Calculated properties

crystal & case & theory & remark & result \\
\hline
SiIOC(CH$_3$)(CHC(CH$_3$)(O)) adsorbed on Co/Si-terminated CoSi$_2$(110) & - & rev-vdW-DF2 & - & net atoms-in-molecules (AIM) charge of the adsorbate -1.68 e; Δφ on adsorption at 1.21 nm² per adsorbate -0.51 eV; highest harmonic vibrational frequency of the adsorbate 3032 cm^-1 \\
atomic P adsorbate/RhAl(110) (mixed Al/Rh termination) & - & rev-vdW-DF2 & - & net atoms-in-molecules (AIM) charge of the adsorbate -1.04 e; Δφ on adsorption at 1.01 nm² per adsorbate 0.09 eV; highest harmonic vibrational frequency of the adsorbate 292 cm^-1 \\
ring species CH(SiCl)CHCHCHCH adsorbed on TiSi(210) with Si as the outermost layer (b axis shortest, a axis longest) & - & rev-vdW-DF2 & - & net atoms-in-molecules (AIM) charge of the adsorbate -0.53 e; Δφ on adsorption at 0.97 nm² per adsorbate -0.36 eV; highest harmonic vibrational frequency of the adsorbate 3135 cm^-1 \\
CCHCHCHCCHCHC adsorbed on Rh(111) precovered with 3.0 I per nm² & 1.01 nm² cell & rev-vdW-DF2 & - & net atoms-in-molecules (AIM) charge of the adsorbate -0.86 e; ΔΦ$_{ads}$ -0.32 eV; highest harmonic vibrational frequency of the adsorbate 3081 cm^-1 \\
cyclic BBB adsorbed on the Ir(211) surface & - & rev-vdW-DF2 & some starts fell apart, so it may be short-lived & net atoms-in-molecules (AIM) charge of the adsorbate 0.54 e; Δφ on adsorption at 1.09 nm² per adsorbate -0.01 eV; highest harmonic vibrational frequency of the adsorbate 696 cm^-1 \\
MoH2(cyclo[C(CH2CH2)CHCHCHCH])(EtCp) adsorbed on Mo(110) & - & rev-vdW-DF2 & - & net atoms-in-molecules (AIM) charge of the adsorbate -1.61 e; Δφ on adsorption at 1.75 nm² per adsorbate -0.96 eV; highest harmonic vibrational frequency of the adsorbate 3142 cm^-1 \\
EtOH adsorbed on amorphous Al2O3 with 7.2 OH per nm² & 0.90 intact molecules per nm² & r²SCAN+rVV10 & one small patch, and a learned potential made the glass; the surface is metastable, as it has a lower form & net QTAIM charge of the adsorbate 0.00 e; change in vacuum level on adsorption -0.74 eV \\
CH$_3$NC(CH$_3$)NC_ads on ruthenium (0001) & - & rev-vdW-DF2 & - & net atoms-in-molecules (AIM) charge of the adsorbate -0.64 e; Δφ on adsorption at 1.02 nm² per adsorbate -0.87 eV; highest harmonic vibrational frequency of the adsorbate 3066 cm^-1 \\
cyclo[CCCHCHCH] adsorbed on Sc/Si-terminated ScSi(010) (axes c < a < b) & - & rev-vdW-DF2 & - & net atoms-in-molecules (AIM) charge of the adsorbate -2.03 e; Δφ on adsorption at 1.16 nm² per adsorbate 0.25 eV; highest harmonic vibrational frequency of the adsorbate 3092 cm^-1 \\
SiF$_2$I adsorbed at the Ru/Si-terminated (110) face of CsCl-type RuSi & - & rev-vdW-DF2 & - & net atoms-in-molecules (AIM) charge of the adsorbate 0.00 e; Δφ on adsorption at 0.97 nm² per adsorbate 0.29 eV; highest harmonic vibrational frequency of the adsorbate 851 cm^-1 \\
Ni(CH$_2$CHCH) on the mixed aluminum/nickel-terminated NiAl (110) surface & - & rev-vdW-DF2 & - & net atoms-in-molecules (AIM) charge of the adsorbate -1.33 e; Δφ on adsorption at 0.94 nm² per adsorbate -0.48 eV; highest harmonic vibrational frequency of the adsorbate 3076 cm^-1 \\
octafluorocyclobutane adsorbed on Ge(100)-(2×1), with one Cl on each dimer atom & 0.78 intact molecules per nm² & r²SCAN+rVV10 & - & net QTAIM charge of the adsorbate -0.02 e; change in vacuum level on adsorption -0.02 eV \\
WF$_6$ on clean β-Ga$_2$O$_3$(010) & 0.73 intact molecules per nm² & r²SCAN+rVV10 & the surface is metastable, as it has a lower form; at best metastable, as a reacted form is lower in r2SCAN+rVV10; a bond of the surface opens & net QTAIM charge of the adsorbate -0.50 e; change in vacuum level on adsorption 0.66 eV \\
clean c-TaN(100) substrate, distorted, after B$_2$H$_6$ adsorption & 0.65 intact molecules per nm² & r²SCAN+rVV10 & the thin slab distorts; the surface is metastable, as it has a lower form; at best metastable, as a reacted form is lower in r2SCAN+rVV10 & net QTAIM charge of the adsorbate -0.17 e; change in work function on adsorption (ΔΦ) -0.11 eV \\
SiF$_4$ adsorbed on the hydroxylated (10-10) surface of wurtzite ZnO carrying 3.0 terminal OH, 3.0 bridging OH and 3.0 H$_2$O per nm² & 0.75 intact molecules per nm² & r²SCAN+rVV10 & - & net QTAIM charge of the adsorbate -0.06 e; change in vacuum level on adsorption 0.72 eV \\
adsorbed CH$_2$CH on Si-terminated NiSi$_2$(111) & - & rev-vdW-DF2 & - & net atoms-in-molecules (AIM) charge of the adsorbate -0.67 e; Δφ on adsorption at 1.15 nm² per adsorbate -0.20 eV; highest harmonic vibrational frequency of the adsorbate 3100 cm^-1 \\